PET-MAD-S 1.6 (machine-learned potential) gives 2H-zinc monosulfide (-1.2% strain applied along the [11-20] axis) a strain energy per atom of 0.842 meV/atom and a stress along the uniaxial loading direction (positive for tension) of -1.139 GPa.